Formula; Space group; Functional; Remark; Volume [Å³/atom]
WCdInF₆; P312; MS-PBEl; doubtful: it relaxed to a cell whose proportions differ from the given one's by over 8%; 24.2